First-principles data

| crystal | symmetry | system | theory | remark | result | experiment |
|---|---|---|---|---|---|---|
| Ba8AuIn2 | C2/m | - | PET-MAD-S 1.6 (machine-learned potential) | - | polycrystalline shear modulus in the Voigt-Reuss-Hill approximation 9.13 GPa; Hill-averaged Young's modulus 23.33 GPa; isotropic Poisson ratio (VRH) 0.278; longitudinal wave velocity of the polycrystalline aggregate 2.376 km/s; polycrystalline shear wave velocity 1.318 km/s; elastic Debye temperature θD 124.0 K | - |
| MgInAl | P4/nmm | - | HSE06 | doubtful | density of states within about 0.4 eV of the Fermi energy 0.407 states/eV per atom | - |
| Y3ScIn4 | P4/mmm | - | PBEsol | - | volume per atom 24.5 Å³/atom | - |
| TlAu3O6 | C2/m | freestanding sheet, number of layers: 1 | rVV10 | - | IP 6.75 eV | - |
| ZrTeSe4 | C2/m | V_Zr[0], 36 atoms per supercell, pure elements as reference | r2SCAN+D3(BJ) | doubtful: the cell, or its vacuum, may be too small for this result | formation enthalpy 6.85 eV | - |
| ordered Ge0.5Sn0.25Si0.25O2 | P-1 | - | r2SCAN | - | ΔHf -2.07 eV per atom | - |
| YClBr2 | C2/m | - | PET-OMat-S+D3(BJ) (machine-learned potential) | without LO-TO splitting | highest Γ-point phonon frequency 256 cm⁻¹ | - |
| ordered SnSSe0.5Te0.5 | Pm | freestanding sheet, thickness of 2 layers | r2SCAN+rVV10 | doubtful | electron work function 5.88 eV | - |
| SnSi2Ge3 | Pmm2 | - | HSE06 | - | computed largest eigenvalue gap in the neighborhood of the Fermi level 0.493 eV; computed energy gap between occupied and unoccupied states 0.493 eV | - |
| Sr2IrGa2 | C2/m | Ga_i[0], 30 atoms/cell | HSE12s | - | density of states within about 0.4 eV of the Fermi energy 0.530 states/eV per atom | - |
| MgLa4Cu | P4/mmm | (101) surface plane, 10.6 Å slab | PBEsol | - | density of states within about 0.2 eV of the Fermi energy 1.231 states/eV per atom | - |
| CaC6 | R-3m | - | HSEsol | - | computed Eg 0.00 eV | band gap 0 eV (a metal, no gap) |